Calculated properties

Task: estimate the HSE06@PBE result for an isolated sheet of MoSeTe (space group P3̄m1, No. 164) (3 layers).
Answer: theoretical minimum direct band gap 1.864 eV